Relaxed structures from a DFT study of P on C's site next to P on Si's site in SiC (P63mc); 4H polytype

They can include metastable forms, forms that only their symmetry keeps from distorting, and reference structures, such as a clean host or a free molecule. Many lattices were held, and may come from another functional. Learned potentials proposed many of the starting structures, and made any amorphous part.

A supercell with the defect (47 C, 2 P and 47 Si atoms), relaxed in r2SCAN:
96
Lattice="9.2337 5.3311 0 -9.2337 5.3311 0 0 5.3311 10.0772" pbc="T T T"
Si 1.506 2.635 0.003
Si -1.554 2.674 0.001
Si 4.603 2.676 0.002
Si -0.029 5.326 0.001
Si -6.166 5.362 0
Si -3.066 5.376 0
Si -1.5 8.027 0.033
Si 1.546 7.993 -0.001
Si -0.008 10.614 0.035
Si -4.613 2.856 0.067
Si 2.916 5.235 0.068
P 6.694 5.022 0.235
C -1.543 2.658 1.888
C 1.53 2.664 1.894
C -6.149 5.34 1.891
C -3.079 5.337 1.891
C -0.002 5.319 1.891
C 3.044 5.319 1.927
C 6.155 5.333 1.942
C -4.616 8.004 1.888
C -1.526 7.96 1.916
C 1.539 7.994 1.892
C 4.611 8.031 1.927
C 0.036 10.671 1.916
Si 0.006 1.768 2.532
Si -1.539 4.441 2.514
Si 1.515 4.428 2.545
Si 4.603 4.446 2.519
Si -4.616 4.47 2.537
Si -6.162 7.112 2.517
Si -3.068 7.107 2.524
Si 0.005 7.089 2.532
Si 3.071 7.112 2.528
Si 6.15 7.122 2.525
Si -1.503 9.752 2.479
Si 1.552 9.776 2.526
C -1.528 4.435 4.401
C 1.537 4.434 4.431
C -6.155 7.108 4.407
C -3.077 7.11 4.411
C 0.008 7.098 4.424
C 3.08 7.107 4.418
C 6.16 7.107 4.414
C -4.612 9.784 4.403
C -1.526 9.764 4.409
C 1.54 9.762 4.412
C 4.62 9.779 4.419
C 0.001 12.435 4.423
Si -3.06 5.327 5.008
Si 0.001 5.327 5.046
Si 3.079 5.332 5.04
Si -7.693 7.99 5.043
Si -4.615 8.013 5.009
Si -1.533 8.001 5.032
Si 1.54 7.992 5.044
Si 4.618 7.997 5.035
Si 7.699 7.995 5.04
Si -3.063 10.659 5.029
Si -0.002 10.654 5.038
Si 3.066 10.656 5.016
C -0.003 5.327 6.931
C -4.617 8.023 6.888
C -1.542 7.996 6.926
C 1.534 7.993 6.93
C 4.616 8 6.924
C 3.058 10.65 6.893
C -6.156 10.666 6.927
C -3.077 10.668 6.921
C -0.001 10.66 6.928
C 6.176 10.654 6.88
C -1.538 13.331 6.927
C 1.546 13.322 6.927
Si 4.614 11.555 7.367
Si -1.543 6.22 7.544
Si -3.077 8.898 7.55
Si 6.155 8.892 7.542
Si 1.534 6.218 7.568
Si -6.156 8.891 7.553
Si -0.005 8.884 7.558
Si 3.069 8.881 7.553
Si 1.534 11.548 7.555
Si -4.616 11.556 7.554
Si -1.538 11.556 7.564
Si 0.007 14.212 7.559
C -1.505 6.232 9.442
C 6.164 8.85 9.441
C 0.036 14.197 9.435
C 1.525 6.21 9.459
C 3.038 8.85 9.455
C -6.17 8.925 9.453
C -3.066 8.941 9.452
C -0.014 8.877 9.453
C 1.5 11.545 9.453
P 4.751 11.476 9.51
C -4.615 11.57 9.451
C -1.535 11.569 9.457

A supercell with the defect (47 C, 2 P and 47 Si atoms), relaxed in HSE06:
96
Lattice="9.2337 5.3311 0 -9.2337 5.3311 0 0 5.3311 10.0772" pbc="T T T"
Si 1.506 2.635 0.002
Si -1.555 2.673 0.001
Si 4.603 2.678 0.001
Si -0.03 5.325 0
Si -3.066 5.377 -0.001
Si -1.499 8.024 0.032
Si -0.005 10.616 0.033
Si -4.615 2.857 0.066
Si 2.915 5.237 0.067
P 6.711 5.012 0.242
C -1.543 2.659 1.888
C 1.53 2.664 1.894
C -6.149 5.34 1.891
C -3.079 5.337 1.891
C -0.002 5.319 1.891
C 3.043 5.319 1.927
C 6.157 5.332 1.939
C -4.616 8.004 1.888
C -1.526 7.96 1.917
C 1.539 7.994 1.891
C 4.61 8.031 1.927
C 0.036 10.671 1.917
Si 0.006 1.769 2.531
Si -1.54 4.441 2.514
Si 1.516 4.428 2.546
Si 4.603 4.446 2.517
Si -4.617 4.469 2.537
Si -6.162 7.112 2.517
Si -3.069 7.107 2.523
Si 0.006 7.089 2.532
Si 3.071 7.112 2.527
Si 6.151 7.122 2.523
Si -1.501 9.751 2.484
Si 1.552 9.775 2.525
C -1.528 4.435 4.401
C 1.536 4.434 4.431
C -6.155 7.108 4.407
C -3.077 7.11 4.411
C 0.008 7.098 4.424
C 3.08 7.107 4.418
C 6.16 7.107 4.413
C -4.612 9.785 4.401
C -1.526 9.763 4.411
C 1.54 9.762 4.412
C 4.62 9.779 4.42
C 0.001 12.435 4.423
Si -3.06 5.327 5.007
Si 0.001 5.326 5.046
Si 3.079 5.332 5.039
Si -7.694 7.99 5.043
Si -4.615 8.013 5.008
Si -1.533 8 5.033
Si 1.54 7.991 5.044
Si 4.618 7.997 5.035
Si 7.698 7.995 5.039
Si -3.063 10.659 5.029
Si -0.001 10.654 5.038
Si 3.066 10.656 5.015
C -0.004 5.327 6.932
C -4.617 8.024 6.888
C -1.542 7.995 6.927
C 1.534 7.993 6.93
C 4.616 8.001 6.925
C 3.057 10.65 6.893
C -6.156 10.666 6.927
C -3.077 10.669 6.921
C -0.001 10.661 6.928
C 6.175 10.654 6.879
C -1.539 13.331 6.927
C 1.546 13.322 6.927
Si 4.613 11.556 7.366
Si -1.545 6.219 7.545
Si -3.077 8.898 7.55
Si 6.155 8.893 7.543
Si 1.534 6.218 7.567
Si -6.156 8.892 7.553
Si -0.005 8.884 7.557
Si 3.069 8.881 7.553
Si 1.534 11.548 7.555
Si -4.616 11.557 7.554
Si -1.539 11.556 7.564
Si 0.007 14.211 7.558
C -1.507 6.23 9.444
C 6.164 8.853 9.443
C 0.035 14.197 9.434
C 1.526 6.211 9.459
C -6.171 8.927 9.452
C -3.067 8.941 9.452
C -0.015 8.876 9.453
C 3.037 8.851 9.455
C 1.498 11.545 9.453
P 4.755 11.475 9.512
C -4.615 11.572 9.451
C -1.535 11.568 9.457
Si -6.166 10.695 10.076
Si 1.546 13.324 10.075

A supercell with the defect (47 C, 2 P and 47 Si atoms), relaxed in PBEsol:
96
Lattice="9.2337 5.3311 0 -9.2337 5.3311 0 0 5.3311 10.0772" pbc="T T T"
Si 1.507 2.637 0.004
Si -1.554 2.674 0.002
Si 4.603 2.676 0.003
Si -0.027 5.324 0.001
Si -6.163 5.361 0
Si -3.066 5.375 0.001
Si -1.499 8.019 0.031
Si 1.545 7.994 0
Si 0.001 10.618 0.032
Si -4.612 2.863 0.07
Si 2.912 5.232 0.071
P 6.675 5.032 0.229
C -1.543 2.659 1.889
C 1.53 2.664 1.894
C -6.151 5.34 1.89
C -3.079 5.337 1.891
C -0.002 5.321 1.89
C 3.045 5.32 1.929
C 6.156 5.332 1.939
C -4.617 8.003 1.89
C -1.529 7.964 1.914
C 1.538 7.994 1.892
C 4.61 8.03 1.929
C 0.031 10.671 1.914
Si 0.005 1.769 2.532
Si -1.54 4.443 2.513
Si 1.514 4.428 2.544
Si 4.603 4.448 2.519
Si -4.617 4.471 2.536
Si -6.163 7.112 2.517
Si -3.069 7.107 2.524
Si 0.005 7.089 2.532
Si 3.072 7.111 2.528
Si 6.149 7.121 2.525
Si -1.503 9.752 2.489
Si 1.551 9.776 2.524
C -1.527 4.434 4.4
C 1.537 4.434 4.431
C -6.155 7.108 4.408
C -3.077 7.11 4.412
C 0.008 7.098 4.423
C 3.08 7.107 4.417
C 6.161 7.106 4.414
C -4.611 9.785 4.402
C -1.526 9.764 4.41
C 1.539 9.762 4.411
C 4.621 9.779 4.42
C 0 12.434 4.423
Si -3.059 5.327 5.006
Si 0.001 5.327 5.046
Si 3.079 5.332 5.039
Si -7.694 7.99 5.042
Si -4.615 8.013 5.009
Si -1.533 7.999 5.033
Si 1.54 7.992 5.043
Si 4.619 7.997 5.034
Si 7.699 7.995 5.04
Si -3.063 10.659 5.029
Si 0 10.654 5.038
Si 3.066 10.656 5.015
C -0.003 5.328 6.932
C -4.617 8.024 6.89
C -1.541 7.995 6.926
C 1.535 7.993 6.93
C 4.616 8 6.923
C 3.056 10.649 6.894
C -6.156 10.665 6.927
C -3.076 10.668 6.921
C -0.001 10.66 6.928
C 6.177 10.653 6.881
C -1.539 13.331 6.928
C 1.545 13.322 6.927
Si 4.614 11.555 7.363
Si -1.543 6.221 7.545
Si 6.154 8.891 7.543
Si 1.535 6.218 7.567
Si -6.157 8.891 7.553
Si -3.076 8.896 7.55
Si -0.005 8.884 7.557
Si 3.07 8.881 7.553
Si 1.534 11.549 7.555
Si -4.615 11.556 7.554
Si -1.538 11.555 7.564
Si 0.006 14.212 7.558
C -1.505 6.23 9.445
C -3.063 8.94 9.45
C 6.164 8.852 9.444
C 0.032 14.199 9.436
C 1.527 6.212 9.458
C 3.04 8.849 9.453
C -6.173 8.924 9.452
C -0.013 8.876 9.453
C 1.501 11.548 9.452
P 4.765 11.47 9.516
C -4.614 11.57 9.451
C -1.535 11.568 9.457

A supercell with the defect (47 C, 2 P and 47 Si atoms), relaxed in RPBE:
96
Lattice="9.2337 5.3311 0 -9.2337 5.3311 0 0 5.3311 10.0772" pbc="T T T"
Si 1.507 2.636 0.003
Si -1.553 2.675 0.001
Si 4.602 2.674 0.002
Si -0.027 5.325 0.001
Si -6.164 5.361 0
Si -3.066 5.375 0.001
Si -1.5 8.022 0.031
Si 1.545 7.993 0
Si -0.002 10.617 0.032
Si -4.612 2.86 0.069
Si 2.914 5.233 0.07
P 6.684 5.027 0.232
C -1.543 2.659 1.888
C 1.53 2.664 1.894
C -6.15 5.339 1.89
C -3.079 5.337 1.891
C -0.002 5.32 1.89
C 3.044 5.32 1.929
C 6.153 5.334 1.944
C -4.616 8.003 1.89
C -1.528 7.962 1.916
C 1.538 7.994 1.892
C 4.61 8.03 1.929
C 0.033 10.671 1.915
Si 0.005 1.769 2.532
Si -1.54 4.442 2.514
Si 1.515 4.428 2.545
Si 4.602 4.447 2.521
Si -4.617 4.47 2.536
Si -6.163 7.112 2.517
Si -3.069 7.107 2.524
Si 0.005 7.089 2.532
Si 3.072 7.111 2.529
Si 6.149 7.122 2.527
Si -1.504 9.753 2.485
Si 1.551 9.776 2.525
C -1.527 4.435 4.4
C 1.537 4.434 4.431
C -6.155 7.108 4.408
C -3.077 7.111 4.412
C 0.008 7.098 4.423
C 3.079 7.107 4.417
C 6.16 7.107 4.415
C -4.612 9.785 4.404
C -1.526 9.764 4.409
C 1.539 9.762 4.412
C 4.62 9.779 4.419
C 0 12.435 4.423
Si -3.059 5.327 5.006
Si 0.001 5.327 5.046
Si 3.079 5.332 5.04
Si -7.694 7.99 5.042
Si -4.615 8.012 5.009
Si -1.533 8 5.032
Si 1.54 7.992 5.044
Si 4.618 7.997 5.034
Si 7.699 7.995 5.04
Si -3.063 10.659 5.029
Si -0.001 10.654 5.038
Si 3.066 10.656 5.015
C -0.003 5.328 6.932
C -4.617 8.024 6.891
C -1.541 7.996 6.925
C 1.535 7.993 6.93
C 4.616 8 6.923
C 3.056 10.649 6.895
C -6.156 10.665 6.927
C -3.076 10.668 6.921
C -0.001 10.661 6.928
C 6.177 10.653 6.881
C -1.538 13.33 6.928
C 1.545 13.322 6.927
Si 4.614 11.555 7.366
Si -1.543 6.221 7.544
Si 6.154 8.891 7.542
Si 1.534 6.218 7.568
Si -6.157 8.891 7.553
Si -3.076 8.897 7.55
Si -0.005 8.884 7.557
Si 3.07 8.881 7.554
Si 1.534 11.548 7.555
Si -4.616 11.556 7.554
Si -1.538 11.555 7.564
Si 0.007 14.212 7.558
C -1.504 6.235 9.441
C 6.161 8.848 9.44
C -3.064 8.94 9.45
C 0.034 14.198 9.434
C 1.526 6.211 9.458
C 3.04 8.848 9.453
C -6.172 8.923 9.451
C -0.013 8.877 9.452
C 1.501 11.548 9.452
P 4.764 11.47 9.516
C -4.615 11.569 9.451
C -1.534 11.569 9.457
